{"compound": "Co3MnB4", "space_group": "Pm", "system": "(210) surface plane, slab: large", "method": "r2SCAN meta-GGA", "DFT-r2SCAN H2O adsorption energy [eV]": -0.72, "DFT-r2SCAN NH3 adsorption energy [eV]": -1.05, "E_ads(H2O) − E_ads(NH3) (r2SCAN) [eV]": 0.32}
{"compound": "InCu6O8", "space_group": "Fm-3m", "system": "(110) surface plane, slab: large", "method": "r2SCAN meta-GGA", "DFT-r2SCAN H2O adsorption energy [eV]": -1.28, "DFT-r2SCAN NH3 adsorption energy [eV]": -1.46, "E_ads(H2O) − E_ads(NH3) (r2SCAN) [eV]": 0.18}
{"compound": "Pt2NiB", "space_group": "Pnma", "system": "(102) surface plane, slab: large", "method": "r2SCAN meta-GGA", "DFT-r2SCAN H2O adsorption energy [eV]": -1.03, "DFT-r2SCAN NH3 adsorption energy [eV]": -1.44, "E_ads(H2O) − E_ads(NH3) (r2SCAN) [eV]": 0.41}
{"compound": "OsMoB4", "space_group": "Pmmn", "system": "(011) surface plane", "method": "r2SCAN meta-GGA", "DFT-r2SCAN H2O adsorption energy [eV]": -0.97, "DFT-r2SCAN NH3 adsorption energy [eV]": -1.41, "E_ads(H2O) − E_ads(NH3) (r2SCAN) [eV]": 0.44}
{"compound": "Mo5Re", "space_group": "P21/m", "system": "(001) surface, slab: large", "method": "r2SCAN meta-GGA", "DFT-r2SCAN H2O adsorption energy [eV]": -0.85, "DFT-r2SCAN NH3 adsorption energy [eV]": -1.15, "E_ads(H2O) − E_ads(NH3) (r2SCAN) [eV]": 0.30}
{"compound": "Co3IrPd2", "space_group": "Amm2", "system": "(100) surface, slab: large", "method": "r2SCAN meta-GGA", "DFT-r2SCAN H2O adsorption energy [eV]": -0.54, "DFT-r2SCAN NH3 adsorption energy [eV]": -0.86, "E_ads(H2O) − E_ads(NH3) (r2SCAN) [eV]": 0.32}
{"compound": "Mo3OsPt2", "space_group": "P21/m", "system": "(001) surface", "method": "r2SCAN meta-GGA", "DFT-r2SCAN H2O adsorption energy [eV]": -0.62, "DFT-r2SCAN NH3 adsorption energy [eV]": -1.13, "E_ads(H2O) − E_ads(NH3) (r2SCAN) [eV]": 0.50}
{"compound": "Pt8Ni8B", "space_group": "I4/mmm", "system": "(111) surface plane, slab: large", "method": "r2SCAN meta-GGA", "DFT-r2SCAN H2O adsorption energy [eV]": -0.67, "DFT-r2SCAN NH3 adsorption energy [eV]": -1.23, "E_ads(H2O) − E_ads(NH3) (r2SCAN) [eV]": 0.55}
{"compound": "Ir2NiCo3", "space_group": "Pm", "system": "(010) surface plane, slab: large", "method": "r2SCAN meta-GGA", "DFT-r2SCAN H2O adsorption energy [eV]": -0.45, "DFT-r2SCAN NH3 adsorption energy [eV]": -1.05, "E_ads(H2O) − E_ads(NH3) (r2SCAN) [eV]": 0.60}
{"compound": "IrCu2O3", "space_group": "C2/m", "system": "(100) surface plane, slab: large", "method": "r2SCAN meta-GGA", "DFT-r2SCAN H2O adsorption energy [eV]": -1.23, "DFT-r2SCAN NH3 adsorption energy [eV]": -1.88, "E_ads(H2O) − E_ads(NH3) (r2SCAN) [eV]": 0.65}
{"compound": "Ir8Si", "space_group": "Cmmm", "system": "slab: large", "method": "r2SCAN meta-GGA", "DFT-r2SCAN H2O adsorption energy [eV]": -0.62}
{"compound": "Co2IrPd4", "space_group": "Amm2", "system": "(117) surface, slab: large", "method": "r2SCAN meta-GGA", "DFT-r2SCAN H2O adsorption energy [eV]": -0.56, "DFT-r2SCAN NH3 adsorption energy [eV]": -1.15, "E_ads(H2O) − E_ads(NH3) (r2SCAN) [eV]": 0.59}
{"compound": "CoReSi", "space_group": "Pnma", "system": "(210) surface plane, slab: large", "method": "r2SCAN meta-GGA", "DFT-r2SCAN H2O adsorption energy [eV]": -0.84, "DFT-r2SCAN NH3 adsorption energy [eV]": -1.35, "E_ads(H2O) − E_ads(NH3) (r2SCAN) [eV]": 0.51}
{"compound": "Ag2PtF", "space_group": "R3m", "system": "(0001) surface plane, slab: large", "method": "r2SCAN meta-GGA", "DFT-r2SCAN H2O adsorption energy [eV]": -1.14, "DFT-r2SCAN NH3 adsorption energy [eV]": -1.63, "E_ads(H2O) − E_ads(NH3) (r2SCAN) [eV]": 0.49}
{"compound": "Mo3CoPt2", "space_group": "Pmma", "system": "(001) surface, slab: large", "method": "r2SCAN meta-GGA", "DFT-r2SCAN H2O adsorption energy [eV]": -0.59, "DFT-r2SCAN NH3 adsorption energy [eV]": -1.09, "E_ads(H2O) − E_ads(NH3) (r2SCAN) [eV]": 0.50}
{"compound": "MgZn3O4", "space_group": "Pmn21", "system": "(010) surface", "method": "r2SCAN meta-GGA", "DFT-r2SCAN H2O adsorption energy [eV]": -1.20}
{"compound": "Pd10Co5B", "space_group": "I4", "system": "(213) surface plane, slab: large", "method": "r2SCAN meta-GGA", "DFT-r2SCAN H2O adsorption energy [eV]": -0.59, "DFT-r2SCAN NH3 adsorption energy [eV]": -0.92, "E_ads(H2O) − E_ads(NH3) (r2SCAN) [eV]": 0.33}
{"compound": "W2Re", "space_group": "I4/mmm", "system": "slab: large", "method": "r2SCAN meta-GGA", "DFT-r2SCAN H2O adsorption energy [eV]": -0.83}
{"compound": "RuMoB8", "space_group": "Pmma", "system": "(001) surface plane, slab: large", "method": "r2SCAN meta-GGA", "DFT-r2SCAN H2O adsorption energy [eV]": -0.58, "DFT-r2SCAN NH3 adsorption energy [eV]": -1.19, "E_ads(H2O) − E_ads(NH3) (r2SCAN) [eV]": 0.61}
{"compound": "Cu6PtO8", "space_group": "C2/m", "system": "(001) surface", "method": "r2SCAN meta-GGA", "DFT-r2SCAN H2O adsorption energy [eV]": -0.59, "DFT-r2SCAN NH3 adsorption energy [eV]": -0.88, "E_ads(H2O) − E_ads(NH3) (r2SCAN) [eV]": 0.28}
{"compound": "CuPt2B", "space_group": "Cmcm", "system": "(130) surface plane, slab: large", "method": "r2SCAN meta-GGA", "DFT-r2SCAN H2O adsorption energy [eV]": -0.64, "DFT-r2SCAN NH3 adsorption energy [eV]": -1.39, "E_ads(H2O) − E_ads(NH3) (r2SCAN) [eV]": 0.74}
{"compound": "Co2SiP", "space_group": "P21/c", "system": "(210) surface", "method": "r2SCAN meta-GGA", "DFT-r2SCAN H2O adsorption energy [eV]": -0.82, "DFT-r2SCAN NH3 adsorption energy [eV]": -1.42, "E_ads(H2O) − E_ads(NH3) (r2SCAN) [eV]": 0.60}